First-principles data

r²SCAN predicts that Cs3SO4H (space group P-43m) (on the lattice of Cs3SO4F) has a lowest optical phonon frequency at Γ (imaginary shown as negative) of -37.74 1/cm.